crystal & space group & system & theory & remark & result \\
\hline
DySH & P$\bar{6}$m2 & - & PBEsol & - & density of electronic states g(E) within roughly 0.2 eV on either side of the Fermi level 2.145 states/eV per atom; mean Fermi speed 0.293 10⁵ m/s; spin polarisation near the Fermi level -99.14 %; maximum local spin moment 4.836 Bohr magnetons \\
Au$_{3}$Cu & I4/mmm & - & WC & - & density of electronic states g(E) within roughly 0.2 eV on either side of the Fermi level 0.275 states/eV per atom; mean Fermi speed 11.32 10⁵ m/s; energy relative to the Pm$\bar{3}$m phase 5.15 meV per atom \\
Mg$_{5}$Zr$_{3}$ & I4/mmm & -3% (001) biaxial strain & MS-PBEl & - & density of electronic states g(E) within roughly 0.2 eV on either side of the Fermi level 0.928 states/eV per atom; E(ε) − E(0) 7.583 meV per atom; average in-plane normal stress (+ tensile, − compressive) -2.070 GPa \\
TiIn & P4/mmm & - & SCAN & - & density of electronic states g(E) within roughly 0.2 eV on either side of the Fermi level 1.125 states/eV per atom; mean Fermi speed 2.899 10⁵ m/s \\
Sc$_{3}$Ti$_{2}$N$_{4}$ & R$\bar{3}$m & - & PBEsol & - & density of electronic states g(E) within roughly 0.2 eV on either side of the Fermi level 0.386 states/eV per atom \\
W$_{3}$Au & Pm$\bar{3}$n & [111] axis strained uniaxially by +1.6% & rev-vdW-DF2 & doubtful & density of electronic states g(E) within roughly 0.2 eV on either side of the Fermi level 0.635 states/eV per atom \\
TaNbCo$_{3}$Al$_{3}$ & P4mm & -1% (001) biaxial strain & r2SCAN & doubtful: the average over energy may be far from the value at the Fermi level itself, and can even change the other way & density of electronic states g(E) within roughly 0.2 eV on either side of the Fermi level 0.909 states/eV per atom \\
Au$_{2}$Sn & Fm$\bar{3}$m & - & PBEsol & - & density of electronic states g(E) within roughly 0.2 eV on either side of the Fermi level 0.363 states/eV per atom; mean Fermi speed 11.99 10⁵ m/s; elastic constant C$_{11}$ 95.57 GPa; elastic constant C$_{12}$ 100.2 GPa; elastic constant C$_{44}$ 1.05 GPa \\